Crystal	Space group	Case	Functional	Remark	Result
CuIr5	P4/mmm	-	LDA (VWN)	-	calculated E_g 0.00 eV
AsCdGeIn2Sb3	Cm	-	DFT (r2SCAN)	-	arithmetic mean of the Voigt and Reuss shear moduli 23.80 GPa; modulus of elasticity (Hill average) 61.22 GPa; highest Gamma-point phonon wavenumber of the calculated cell 232.6 cm^-1; mixing enthalpy with respect to I-42m CdIn2GeAs4 and I-42m CdIn2GeSb4 10.87 meV/atom; ν_H 0.286; longitudinal sound velocity v_l (polycrystalline) 3.767 km s⁻¹
AsCaCdH	P6_3mc	-	SevenNet-0 (machine-learned potential)	-	incompressibility 42 GPa
ordered Hf0.75Zr0.25	Pm-3m	-	hybrid DFT (HSE06)	without LO-TO splitting	highest optical phonon frequency at Γ 140 cm^-1
Sc5AlN6	P2/m	-	DFT-PBEsol	-	E_f -1.92 eV/atom
D022 Al3Nb	I4/mmm	-1.5% axial strain in the [100] direction	revTPSS	-	DOS near E_F (about ±0.2 eV) 0.157 states/eV per atom; mean Fermi speed 2.962 10⁵ m/s; energy difference ΔE with respect to the unstrained lattice 2.473 meV/atom; uniaxial normal stress (compression negative) -3.297 GPa
Cl6Cs3In	R-3	-	MS2	doubtful: it includes the strain energy of another functional's geometry	E_f -1.84 eV/atom
AsBaCdH	P4/nmm	cell parameters taken from BaMgAsH	DFT-PBEsol	-	calculated minimum direct energy gap 0.777 eV